## BrC2Y3 (P-3m1, trigonal), (0001) biaxial strain, ε = -1.5%
PET-OMat-S (machine-learned potential) results
energy relative to the unstrained structure: 5.541 meV per atom
mean biaxial stress (tension positive): -3.085 GPa

## Ag2CoCu2 (R3m, rhombohedral), (0001) biaxial strain, ε = +0.5%
DFT-PBEsol results
remark: doubtful
energy relative to the unstrained structure: 0.506 meV per atom

## AsIn4P3 (R3m, rhombohedral), (0001) biaxial strain, ε = +1%
PET-OMAD-S (machine-learned potential) results
energy relative to the unstrained structure: 2.015 meV per atom
mean biaxial stress (tension positive): 1.247 GPa

## CHfMo5N5 (P3m1, trigonal), biaxially strained by -4.5% in the (11-20) plane, cell otherwise fixed
PET-OMAD-S (machine-learned potential) results
energy relative to the unstrained structure: 116.3 meV per atom
mean biaxial stress (tension positive): -45.66 GPa

## Nb4AlC3 (P63/mmc), -2.25% biaxial strain in the (11-20) plane
PET-OMAD-S (machine-learned potential) results
energy relative to the unstrained structure: 15.78 meV per atom
mean biaxial stress (tension positive): -9.024 GPa

## monoclinic ClKO3, [100]–[010] shear strain: +1.5%
PET-MAD-S 1.6+D3(BJ) (machine-learned potential) results
energy relative to the unstrained structure: 0.216 meV per atom
shear stress τ: 0.289 GPa

## Ga4Al2SbPAs4 (C2), +2% biaxial strain in the (001) plane
GFN1-xTB (tight binding) results
energy relative to the unstrained structure: 4.630 meV per atom
mean biaxial stress (tension positive): 1.525 GPa

## Al4AsIn4P4Sb3 (R3m, rhombohedral), (0001) biaxial strain, ε = +1%
PET-MAD-S 1.6 (machine-learned potential) results
energy relative to the unstrained structure: 1.987 meV per atom
mean biaxial stress (tension positive): 1.201 GPa

## PtS4Sn (P3m1, trigonal), -2.4% [11-20] uniaxial strain, lateral dimensions fixed
PBE+D3(BJ) results
energy relative to the unstrained structure: 6.165 meV per atom
longitudinal stress in uniaxial tension (+) or compression (−): -3.982 GPa

## GaIn3N7Sc3 (R3m, rhombohedral), (0001) biaxial strain, ε = +0.75%
PET-OMAD-S (machine-learned potential) results
energy relative to the unstrained structure: 1.732 meV per atom
mean biaxial stress (tension positive): 3.175 GPa

## TaSe2, sheet, +1.5% uniaxial strain along a shortest lattice vector
PET-MAD-S 1.6 (machine-learned potential) results
energy relative to the unstrained structure: 1.460 meV per atom
2D uniaxial stress σ (positive in tension): 0.944 N/m

## B20 RuSi, (001) biaxial strain, ε = +1.5%
DFT-PBEsol results
energy relative to the unstrained structure: 5.505 meV per atom
mean biaxial stress (tension positive): 4.504 GPa